DFT results

The (100) surface of Hf2AlSi2 [Immm] (5.7 Å film) was studied in r2SCAN+rVV10+SOC, where its work function equals 4.45 eV.

Within BLYP, the (110) surface of intermetallic MgMnAu2 [P4/mmm, No. 123] (9.1 Å thick film) is found to have a work function of 3.50 eV.

Within r2SCAN+D4, the (010) surface of intermetallic BaAg5Ga2 [Immm, No. 71] (11.3 Å thick film) is found to have a work function of 3.55 eV.

The (010) surface of Ag3SF2 [Immm, No. 71] (7.3 Å thick film) was studied in r2SCAN+SOC, where its work function equals 5.16 eV.